{"compound": "alpha-Al2O3", "space_group": "R-3c", "system": "La on Al's site, net spin 2 μB at charge +2 and 1 μB at charge +1", "method": "DD-r2SCAN", "transition level above valence band (+2/+1) [eV]": 1.38, "transition level below conduction band (+2/+1) [eV]": 8.77}
{"compound": "an extra Ru atom in amorphous Y2O3", "system": "charge +4, Fermi level at mid-gap, mean over cells' lowest sites", "method": "DD-PBE0 on r2SCAN geometries", "remark": "not checked against measurements; a learned potential made the glass; the glass settled further in some cells", "solution energy (against a free Ru atom) [eV]": -2.30}
{"compound": "otherwise bare anatase TiO₂(001) slab carrying 5.5 adsorbed HF per nm²", "system": "1.28 nm² cell", "method": "r2SCAN+rVV10", "remark": "a rebuilt layer, which a real surface needn't reach; from a provisional projection; the starting surface has a lower form", "mean H-O ICOHP (added H bonded to 1 O) [eV]": -9.17, "mean H-O bond order ICOBI (added H bonded to 1 O)": 0.74}
{"compound": "Ta₂N (tantalum heminitride)", "space_group": "P3̄1m", "system": "Zr diffusing by the vacancy mechanism, on Ta's site, paired with a vacancy of Ta", "method": "PBEsol on r2SCAN geometries", "remark": "not checked against measurements", "solute-vacancy binding energy (positive if they attract) [eV]": 0.04}
{"compound": "Ge (germanium)", "system": "(C_Ge + N_Ge) complex, net spin 1 μB at charge -2 and 0 μB at charge -3", "method": "DD-r2SCAN", "remark": "it has rearranged away from the named sites; one charge is never the lowest (negative U); depends on the cell's size; such barriers missed their lab check, and real ones can be far lower", "classical capture barrier from the configuration-coordinate curves (electron capture at charge -2) [eV]": 0.00, "Marcus capture barrier (electron capture at charge -2) [eV]": 0.00}
{"compound": "Nb(110) surface carrying 9.8 adsorbed bromine atoms per nm², with no termination before adsorption", "system": "reaction HBr(g) → Br(surface) + 1/2 H2(g), 0.92 nm² cell", "method": "RPBE//r2SCAN+rVV10", "remark": "r2SCAN+rVV10 missed its lab check", "mean reaction energy (from zero up to this coverage) [eV]": -1.47}
{"compound": "near-interface oxygen vacancy in a-HfO₂/a-SiO₂", "system": "0.8 Å into the amorphous SiO2 from interface 1", "method": "TASK", "remark": "one site in one model; one charge is only metastable; the same calculation in HSE06 missed its lab check", "transition level above valence band of amorphous HfO2 (0/-1) [eV]": 5.83}
{"compound": "AlIr", "space_group": "Pm3̄m", "system": "Ag diffusing by the vacancy mechanism, on Al's site, paired with a vacancy of Al", "method": "optB86b-vdW on r2SCAN geometries", "remark": "the same calculation in r2SCAN missed its lab check; may not be converged with the cell's size", "activation energy of diffusion at a fixed vacancy concentration [eV]": 2.70}
{"compound": "a Si dangling bond (backed by two O and one Si) near the interface of SiO2 on Si(110)", "system": "1.4 Å into the amorphous SiO2 from interface 1, total charge 0, reaction: among the atoms of Si• + H2S, a step that breaks S-H and forms Si-H", "method": "HISS", "remark": "one path at one site in one model; a more direct path may be much lower; the reactants have a lower arrangement; not checked against measurements", "forward barrier [eV]": 0.27}
{"compound": "NO on CO-precovered Mo(110) (10.7 CO/nm²)", "system": "1.12 nm² cell", "method": "RPBE//rev-vdW-DF2", "remark": "the same calculation in rev-vdW-DF2 missed its lab check on clean surfaces", "adsorption energy (negative if bound) [eV]": -1.13, "change in adsorption energy from the clean surface (positive if weaker) [eV]": 1.84}
{"compound": "CH₃CHO* dissociation to CH₃CO* + H* on the RuAl(110) surface exposing both Al and Ru", "method": "rev-vdW-DF2", "C-H distance in the transition state (breaking bond) [Å]": 1.37, "magnitude of the transition state's imaginary frequency (rigid slab) [cm-1]": 237, "net Bader charge on the adsorbate in the transition state [e]": -0.86, "zero-point correction to the forward barrier [eV]": -0.05}
{"compound": "reactant complex (RC) for IrCl(CO)₃ + HN(CH₃)₂ → Ir(N(CH₃)₂)(CO)₃ + HCl (protolysis, gas phase)", "system": "singlet", "method": "PBE0-D3(BJ)//ωB97X-D3(BJ)", "remark": "not checked against measurements", "enthalpy at 298 K relative to the separated reactants [kJ/mol]": -39.9}
{"compound": "monoclinic hafnium dioxide", "space_group": "P2₁/c", "system": "(W_Hf + Va_Hf) complex, net spin 0 μB at charge -2 and 1 μB at charge -3", "method": "DFT-HSE06", "remark": "such energies were too low in their lab check", "vertical emission energy if radiative (electron capture at charge -2) [eV]": 0.81, "vertical photoionization energy (electron release from charge -3) [eV]": 2.75}
{"compound": "MgZnO2", "space_group": "Pmc21", "system": "Mn on Mg's site, an ordered alloy", "method": "DD-RSH-CAM", "remark": "less sure for a partly filled d or f shell; a charge may not be stable; the host's gap may be too wide; this method missed its lab check", "transition level above valence band (+3/+2) [eV]": 0.01, "transition level below conduction band (+3/+2) [eV]": 5.72}
{"compound": "Be on W's site in amorphous WSi2", "system": "mean over sites", "method": "PBEsol on r2SCAN geometries", "remark": "not checked against measurements; a learned potential made the glass", "substitution energy (against bulk Be and bulk W) [eV]": 1.21}
{"compound": "(101) surface of α-cristobalite SiO₂ bearing 2.4 trimethylsiloxy and 2.4 OH groups per square nanometer", "system": "C atom (in a molecule with no bond to the surface; bonded to 2 C and Si) of intact adsorbed SiPh(OMe)3, coverage 0.61 per nm²", "method": "r2SCAN+rVV10", "remark": "one of several forms of this termination", "bond length C-C [Å]": 1.40, "bond length C-Si [Å]": 1.85, "height above the adsorbate-free surface's top heavy atom [Å]": 1.9}
{"compound": "InP (indium monophosphide)", "system": "(N_P + P_In) complex, charge +1, spin 1/2, about C3v symmetry, nucleus: P with 4 In at 2.55 to 2.56 Å, 3.71 Å from the atom with the most spin, mean of 3 alike", "method": "PBEsol on HSE06 geometries", "remark": "this charge is never the stable one; the isotropic part lacks core polarization; in a test radical the isotropic part was over 25% off the all-electron value", "isotropic ³¹P hyperfine coupling a [MHz]": 6.29, "axial ³¹P hyperfine coupling b (A∥ = a + 2b) [MHz]": 10.7}
{"compound": "unsaturated As bond with As, Ga and In back-bonds, one each, near the interface of Al₂O₃ on As-terminated In₀.₅Ga₀.₅As(001)", "system": "1.3 Å into the In0.5Ga0.5As from interface 1, the upper As-terminated (001) face of In0.5Ga0.5As against Al2O3, total charge 0, reaction: among the atoms of As• + HCl, a step that breaks Al-O and Cl-H and forms As-H, Al-Cl, O-Al, O-Al, Al-O and Al-Cl", "method": "RPBE", "remark": "one path at one site in one model; a more direct path may be much lower; may include a change elsewhere in the stack; not checked against measurements", "reverse barrier [eV]": 2.08}
{"compound": "the reaction Ru(EtCp)(dmpd)* + O* → Ru(EtCp)* + CH3C(CH2)CHC(CH3)CH2O* on Ru(10-11)", "system": "dmpd: 2,4-dimethylpentadienyl", "method": "rev-vdW-DF2", "remark": "this method puts whole depositions too far uphill", "reaction energy (each species adsorbed separately) [eV]": -2.24}
{"compound": "F-covered AlN(0001), θ = 0.75 per top Al atom", "system": "recoil ejection of AlF from the surface, kick along the outward normal to the group AlF as a whole with ligands that it shared with its neighbours, which has 3 Al-N, 1 Al-F and 1 F-Al bonds to the surface and whose Al lies 1.69 Å below the highest atom, 1.00 nm² cell at 0 K, one trajectory after a recoil of 13.12 eV, the departing fragment being the kicked atoms with any ligands that hung on them, less any that have broken away", "method": "r2SCAN molecular dynamics", "rise of the departing fragment (at 7.43 fs) [Å]": 0.54, "rise of the departing fragment (at 15.93 fs) [Å]": 1.06, "rise of the departing fragment (at 26.05 fs) [Å]": 1.56, "rise of the departing fragment (at 38.9 fs) [Å]": 2.02, "rise of the departing fragment (at 60.97 fs) [Å]": 2.52, "rise of the departing fragment (at 90.71 fs) [Å]": 3.04}
{"compound": "4H-SiC", "space_group": "P63mc", "system": "Nb on Si's site, 4H polytype, quasi-cubic (k) Si site, neutral, 1 unpaired electron, averaged over directions", "method": "HSE06 (partly with r2SCAN force constants) + T-matrix and Boltzmann transport", "remark": "the same calculation in r2SCAN missed its lab check; leaves out scattering by the defect's spin or reorientation; rough, as it's largely extrapolated to long waves; rough, as its electronic state depends on the k-points; the force constants are rough", "lattice thermal conductivity at 300 K (1e21 defects/cm³) [W/(m K)]": 39.7}
{"compound": "Lu-substituted polar orthorhombic Hf₀.₅Zr₀.₅O₂ with Lu on 6.25% of cation sites and 1.56% of the O sites vacant to compensate it", "system": "(001) film at -2% biaxial strain, one quasi-random Hf15Zr15Lu2O63 cell, lowest unconstrained path found for polarization reversal in 32 formula units", "method": "HSE06 on r2SCAN+rVV10 geometries", "remark": "not checked against measurements; the path passes a structure below both polar states", "switching barrier [meV per formula unit]": 30.9}
{"compound": "pristine Rh(111) slab", "system": "band of the C-H stretch of CH3 bonded to C (the lower in wavenumber of 2 such; one mode per cell) at the reacting site before the step Et* + H* → C2H6 (earlier: C2H6 dissociates at a bond to H), 1.0 nm² cell", "method": "DFT-PBEsol", "mean length of the stretching bonds [Å]": 1.148}
{"compound": "a Si vacancy with added 3 H near the interface of HfO2/SiO2 on Si0.75Ge0.25(001) strained to Si", "system": "3.1 Å into the Si0.75Ge0.25 from interface 1, the upper (001) face of Si0.75Ge0.25 against SiO2", "method": "HISS", "remark": "one site in one model; the defect moves or rebonds away from this site; not checked against measurements", "binding energy (positive if bound) relative to 3 free H atoms (Fermi level at the CBM of Si0.75Ge0.25) [eV]": 9.02}